Computed values

1. WMoS2Se2 (No. 8), under biaxial strain of +1.5% in the (100) plane: r2SCAN+D3(BJ) cell length a 12.78 Å, b lattice parameter 3.285 Å, length of lattice vector c 11.37 Å, crystallographic density Dx 7.066 g/cm^3, average nearest-neighbour interatomic distance 2.451 Å, shortest S–neighbor distance in the first coordination shell 2.400 Å
2. Mg2Zn2Si4P3N5 (No. 1), [100] axis strained uniaxially by +1%: PBE cell length a 5.413 Å, b lattice parameter 5.983 Å, length of lattice vector c 6.881 Å, crystallographic density Dx 3.389 g/cm^3, average nearest-neighbour interatomic distance 1.948 Å, shortest P–neighbor distance in the first coordination shell 2.221 Å
3. Cu (No. 139): PBE cell length a 2.976 Å, length of lattice vector c 2.721 Å, crystallographic density Dx 8.755 g/cm^3, average nearest-neighbour interatomic distance 2.506 Å, shortest interatomic distance involving Cu 2.506 Å [experiment: Cu (fcc, Fm-3m): density = 8.9 g/cm³]
4. GeSi2C3 (No. 186), under biaxial strain of -1.6% in the (11-20) plane: PBE cell length a 3.115 Å, length of lattice vector c 15.20 Å, crystallographic density Dx 4.239 g/cm^3, average nearest-neighbour interatomic distance 1.883 Å, shortest Si–neighbor distance in the first coordination shell 1.861 Å, maximum distance from Si to its first-shell neighbors 1.910 Å
5. W4Se7Te (Pm), -0.8% biaxial strain in the (001) plane: r2SCAN+D3(BJ) cell length a 5.712 Å, b lattice parameter 3.301 Å, length of lattice vector c 13.31 Å, crystallographic density Dx 9.364 g/cm^3, average nearest-neighbour interatomic distance 2.541 Å, shortest Te–neighbor distance in the first coordination shell 2.700 Å
6. AlB3N4 (Imm2), at 2 GPa: PBE+D3(BJ) cell length a 2.634 Å, b lattice parameter 12.09 Å, length of lattice vector c 4.700 Å, crystallographic density Dx 2.562 g/cm^3, average nearest-neighbour interatomic distance 1.497 Å, shortest Al–neighbor distance in the first coordination shell 1.658 Å
7. Sc4Al3N7 (R-3m), -4.5% biaxial strain in the (0001) plane: r2SCAN cell length a 2.924 Å, length of lattice vector c 52.99 Å, crystallographic density Dx 4.555 g/cm^3, average nearest-neighbour interatomic distance 2.080 Å, shortest Al–neighbor distance in the first coordination shell 2.033 Å, maximum distance from Al to its first-shell neighbors 2.034 Å
8. NbSSe (No. 156), under biaxial strain of +2.4% in the (0001) plane: PBE+D3(BJ) cell length a 3.438 Å, length of lattice vector c 23.44 Å, crystallographic density Dx 5.645 g/cm^3, average nearest-neighbour interatomic distance 2.534 Å, shortest S–neighbor distance in the first coordination shell 2.477 Å, maximum distance from S to its first-shell neighbors 2.497 Å
9. CdHg2Te3 (No. 5), [100] axis strained uniaxially by +1.5%: PBEsol cell length a 7.908 Å, b lattice parameter 4.520 Å, length of lattice vector c 10.16 Å, crystallographic density Dx 8.206 g/cm^3, average nearest-neighbour interatomic distance 2.748 Å, shortest Cd–neighbor distance in the first coordination shell 2.805 Å
10. HfSSe (P2/m), -3% biaxial strain in the (100) plane: PBE+D3(BJ) cell length a 6.018 Å, b lattice parameter 3.548 Å, length of lattice vector c 6.130 Å, crystallographic density Dx 7.348 g/cm^3, average nearest-neighbour interatomic distance 2.558 Å, shortest Se–neighbor distance in the first coordination shell 2.638 Å
11. Sr2GdSbO6 (No. 225): PBE+U cell length a 8.463 Å
12. Co3PdSi4 (R3): PBE cell length a 6.389 Å, length of lattice vector c 7.957 Å, crystallographic density Dx 7.005 g/cm^3, average nearest-neighbour interatomic distance 2.349 Å
13. LiHS (Pcca): r2SCAN cell length a 12.17 Å, b lattice parameter 3.918 Å, length of lattice vector c 7.835 Å, crystallographic density Dx 1.423 g/cm^3, average nearest-neighbour interatomic distance 1.718 Å, shortest interatomic distance involving Li 2.470 Å [experiment: LiHS (P42/mmc): density = 1.38 g/cm³]
14. antifluorite Li2Te (No. 225): PBE cell length a 6.515 Å, crystallographic density Dx 3.398 g/cm^3, average nearest-neighbour interatomic distance 2.821 Å [experiment: a = 6.5 Å (fluorite, X-ray diffraction), density = 3.39 g/cm³ (fluorite, X-ray)]
15. WTiO4 (Cmmm), +1.2% uniaxial strain along [100]: PBE cell length a 6.766 Å, b lattice parameter 6.932 Å, length of lattice vector c 2.858 Å, crystallographic density Dx 7.325 g/cm^3, average nearest-neighbour interatomic distance 2.000 Å, shortest O–neighbor distance in the first coordination shell 1.986 Å
16. Hf2ZrNbO8 (No. 25), [001] axis strained uniaxially by -1.2%: PBEsol cell length a 3.561 Å, b lattice parameter 3.561 Å, length of lattice vector c 10.07 Å, crystallographic density Dx 8.701 g/cm^3, average nearest-neighbour interatomic distance 2.062 Å, shortest Zr–neighbor distance in the first coordination shell 2.075 Å